[r2SCAN ΔSCF on r2SCAN+rVV10 geometries] bare Rh(111) slab, surface Rh atom (bonded to 9 Rh, and to O of the adsorbate; 0.1 Å above the adsorbate-free surface's top heavy atom; one of 3 alike) beside adsorbed atomic O, at a coverage of 1.01/nm²: BE(Rh 3d5/2) relative to the Fermi edge with single-line experimental calibration = 307.11 eV, EB(Rh 3d5/2) − EB(substrate Rh 3d5/2) = -0.11 eV, ΔBE_initial(Rh 3d5/2) vs. substrate peak = -0.19 eV, Rh 3d5/2 XPS shift due to final-state effects, measured from the substrate's own peak = 0.08 eV